## Zr2MnHg (space group P4/mmm), at 7.5 GPa
AM05 results
calculated band-gap energy: 0.0 eV

## CrBiTe2 (space group R-3m, #166), at a pressure of 4.5 GPa
optPBE-vdW results
calculated band-gap energy: 0.0 eV

## YFe2GeP (space group I4mm), +1.2% uniaxial strain along [110]
v2-sregTM results
calculated band-gap energy: 0.0 eV

## VMnIr2 (space group P4/mmm, #123)
v2-sregTM results
remark: doubtful
calculated band-gap energy: 0.0 eV